Computed values

amorphous InGaZnO$_{4}$ quenched at 3 K/ps, O atom (bonded to 3 In and 1 Ga at 1.84 to 2.31 Å), non-defective cell, melt-quench realization 8 | LAK on r2SCAN geometries (remark: such values missed their lab check; a learned potential made the glass) | quadrupole coupling C_Q of ¹⁷O: 2.17 MHz